First-principles data

amorphous In-Ga-Zn oxide (In:Ga:Zn = 4:1:1), In atom (bonded to 5 O; 2.81 Å from the defect) at interstitial H (charge +1; as a hydroxyl; nearest metals Ga at 2.7 Å, In at 2.7 Å, In at 2.8 Å, In at 2.9 Å and In at 3.0 Å) | r2SCAN (remark: not checked against measurements; a learned potential made the glass; includes a lasting rearrangement of the glass; without the cell's charged background, about 0.2 eV higher per unit of positive charge; with the core hole its sign may differ) | initial-state ΔBE(In 1s) vs. the In mean in the defect-free film: 0.21 eV | In 1s binding energy shift in the initial-state approximation, relative to the same atom without the defect: -0.22 eV